First-principles data

monoclinic ZrTiMo₂C₄ (010) in #12, slab thickness = 6.2 Å
functional: HISS
work function: 3.80 eV

hexagonal TaMo₂CN₂ (112̄0) in #187, slab thickness = 5.8 Å
functional: DFT (PBEsol)
work function: 4.41 eV